Simulation summary

Within HSE, an As vacancy with added NH near the interface of Al2O3 on cation-terminated In0.5Ga0.5As(001) (2.0 Å below interface 1 on the In0.5Ga0.5As side, top Al2O3/cation-terminated In0.5Ga0.5As(001) interface) (remark: one site in one model; this method missed its lab check) is found to have an isotropic In-115 hyperfine coupling of the atom with the most spin (charge state 0) of 6664.3 MHz. Within HSE, V_O plus 2 N replacing 2 neighboring O, near the a-SiO2/a-InGaZnO4 heterointerface (within non-crystalline InGaZnO4, 0.7 Å from interface no. 2) (remark: one site in one model; its depth differs with its charge; this method missed its lab check) is found to have an isotropic In-115 hyperfine coupling of the atom with the most spin (charge state -1) of 7540.9 MHz. Within HSE, an In vacancy near the interface of In0.5Ga0.5As strained in-plane to the InP(001) lattice (6.7 Å from interface 1 on the InP side, site with 4 P neighbors) (remark: one site in one model; the defect moves or rebonds away from this site; this method missed its lab check) is found to have an isotropic In-115 hyperfine coupling of the atom with the most spin (charge state +2) of 910.9 MHz.